Simulation summary

## BaLa2PdO5 [P4/mbm]
r2SCAN results
⟨V_Bader⟩(Ba): 23.8 Å^3
⟨V_Bader⟩(La): 17.3 Å^3
⟨V_Bader⟩(Pd): 16.9 Å^3
⟨V_Bader⟩(O): 13.1 Å^3

## Cs3F5 [Fdd2]
r2SCAN results
formation energy: -2.20 eV atom⁻¹